First-principles data

Calculations on the (01-12) surface of MnSc2SnO6 in R3 (ending in 2 O over Mn, from the bulk band edges) with r²SCAN+U yield an electron affinity of 2.58 eV.

Calculations on a (100)-oriented surface of MoO2(NO3)2 in P21/c (O-terminated, with ON beneath, from the bulk band edges) with r²SCAN+rVV10 yield an electron affinity of 5.54 eV.

Calculations on the (100) surface of K2CrO4 in Pnma (ending in KO over K, from the bulk band edges) with hybrid DFT (HSE06) yield an electron affinity of 2.15 eV.

Calculations on a (100)-oriented surface of C9H11ClCuN6 in Pmn21 (H-terminated, with H, CN, 2 C, 2 H, N and CuC3N2H3Cl beneath, from the bulk band edges) with hybrid DFT (HSE06) yield an electron affinity of -0.51 eV.

Calculations on a (111)-oriented surface of Cu2CdSiTeS3 in Cm (Cu-terminated, with S beneath, from the bulk band edges) with hybrid DFT (HSE06) yield an electron affinity of 4.11 eV.

With hybrid DFT (HSE06), we obtain for a (02-21)-oriented surface of Co3Sb4O6F6 in R3 (terminated by half a plane of O2F2, with 2 Sb beneath, from the bulk band edges) an electron affinity of 3.10 eV.

Calculations on a (101)-oriented surface of Bi2B8O15 in P-1 (B-terminated, with half a plane of O, half a plane of B, half a plane of O, O and O beneath, from the bulk band edges) with DFT (r2SCAN) yield an electron affinity of 1.74 eV.

Calculations on a (100)-oriented surface of Ag2GeO3 in Cmc21 (AgO-terminated, with GeO beneath, from the bulk band edges) with DFT (r2SCAN) yield an electron affinity of 5.48 eV.

With hybrid DFT (HSE06), we obtain for a (10-10)-oriented surface of beta-MoSi2 in P6222 (terminated by half a plane of Si, with Mo beneath, from the bulk band edges) an electron affinity of 3.74 eV.

Calculations on a (100)-oriented surface of thiospinel FeSc2S4 (terminated by half a plane of Fe, with Sc2S4 beneath, from the bulk band edges) with DFT (r2SCAN) yield an electron affinity of 4.59 eV.

With hybrid DFT (HSE06), we obtain for a (001)-oriented surface of trirutile Li2TiF6 (LiF2-terminated, with TiF2 beneath, from the bulk band edges) an electron affinity of 3.14 eV.

With hybrid DFT (HSE06), we obtain for the (101) surface of Gd2S3-type Y2O3 in Pnma (ending in Y over O, from the bulk band edges) an electron affinity of 1.06 eV. As measured, Y2O3 (Ia-3) has an electron affinity of 1.84 eV.